Formula  System  Theory  Remark  E$_{onset}$(with defect) − E$_{onset}$(without defect) for the same atom's O K-edge absorption [eV]  O K-edge XAS centroid shift vs. the same atom in the defect-free structure [eV]
a-InGaZnO$_4$ obtained at a quenching rate of 270 K ps⁻¹  O atom (neighbours Zn at 1.92 Å (which has 4 O), Zn at 1.95 Å (4 O), Zn at 1.99 Å (4 O), Zn at 2.03 Å (4 O); 3.13 Å from the defect) at an O vacancy (charge +2; the missing O was bonded to 2 In and 2 Zn; nearest metals In at 2.2 Å, In at 2.4 Å, Zn at 2.7 Å, Zn at 2.9 Å and Zn at 3.1 Å)  r²SCAN with a full core hole  such values missed their lab check; a learned potential made the glass  -0.07  0.07